First-principles data

r2SCAN+rVV10 run on Ba2HfTe2Se2 (Pnma) finished: net moment = 0.00 μB/atom
r2SCAN run on Ca2 H8 Rb1 Rh1 (P-3m1) finished: net moment = 0.00 μB/atom
PBEsol run on HfTaMo (Imma) finished: net moment = 0.00 μB/atom
r2SCAN+rVV10 run on tetragonal CsPbBr3 finished: net moment = 0.00 μB/atom
optB86b-vdW run on Br4 Hg1 Pb1 (C2/m) finished: net moment = 0.00 μB/atom
r2SCAN run on Ba2 Cd1 (I4/mmm) finished: net moment = 0.00 μB/atom
r2SCAN+rVV10 run on Na5(CN2)2(N3) (I4/mmm) finished: net moment = 0.00 μB/atom
r2SCAN run on Mn1 Mo4 W3 (Im-3m) finished: net moment = 0.31 μB/atom
r2SCAN run on Li1 Lu1 Tl6 (Fm-3m) finished: net moment = 0.00 μB/atom
r2SCAN run on Li1 Zn2 (Cmmm) finished: net moment = 0.00 μB/atom
r2SCAN+rVV10 run on Na3VSeS3 (Cmc21) finished: net moment = 0.00 μB/atom
r2SCAN+rVV10 run on In1 O5 P1 Ti1 (Pna2_1) finished: net moment = 0.00 μB/atom